Computed values

transition-state theory on ωB97M-V//r2SCAN+rVV10 gives tricarbonyl(trimethylenemethane)ruthenium adsorbed on a full inhibitor layer of butylphosphonic acid (bound by BuPO3H2 + OH* → PC4H10O3* + H2O; 3.4 per nm²) on OH-terminated amorphous TiO2 (4.1 OH nm⁻²) (1.46 nm² supercell) (remark: not checked against measurements; one patch of a glass that a learned potential made; with estimated vibrations) a Arrhenius activation energy of molecular desorption (250 °C) of 0.68 eV, a log10 of the rate constant of molecular desorption in s⁻¹ (150 °C) of 9.4, a log10 of the rate constant of molecular desorption in s⁻¹ (250 °C) of 11.0 and a log10 of the rate constant of molecular desorption in s⁻¹ (350 °C) of 12.0.
LDA on r2SCAN+rVV10 geometries predicts that La in place of Hf paired with a vacancy of O at the 180° domain wall on (010) in polar orthorhombic (Pca21) HfO2 (with the tetragonal pattern kept and the polar layers in register, charge +1, defect at (0, 0, 0) and (-0.25, -0.25, -0.25) of the non-polar parent's cell, 3-fold O site, one defect per 53 Å² of wall, wall moving with oxygen staying in its cation tetrahedron) (remark: not checked against measurements) has a barrier for the same area of wall without the defect of 0.191 eV.